Simulation summary

PBE0 predicts that a hydrogen–vacancy defect pair (H$_{i}$–V$_{N}$) in BN (F$\bar{4}$3m, #216) (remark: the atom fills the vacancy; v_N–H_i can rearrange into a lower defect; v_N can rearrange into a lower defect) has a complex binding energy (V$_{N}^{+1}$ + H$_{i}^{+1}$ → (V$_{N}$-H$_{i}$)$^{+2}$, positive = bound) of 3.28 eV.